Q: What does DD-PBE0 on HSE06 geometries give for Si on Hf's site next to Ti on Hf's site in monoclinic HfO2 (space group P21/c) (charge -1, spin 1/2, about C1 symmetry, nucleus: Ti with 7 O at 2.01 to 2.33 Å and 1 Si at 2.83 Å, part of the defect and with the most spin) (remark: not checked against measurements)?
A: The ⁴⁷Ti quadrupolar coupling constant is -48.9 MHz.